Crystal	Space group	Method	Calculated minimum direct energy gap [eV]
cubic SiBC2	#216	HSE06 hybrid DFT	3.06